When HfIr₂Al₃ in No. 26 is calculated with r2SCAN, the unscreened intraband plasma energy is 3.11 eV, the minimum unscreened plasma energy over polarizations is 2.81 eV, the lowest bulk plasmon energy is 19.92 eV, the solar absorptivity of the opaque material is 52 %, the luminous transmittance T_lum for a 10 nm thin film is 27 % and the bandwidth of hyperbolic dispersion is 0.00 eV.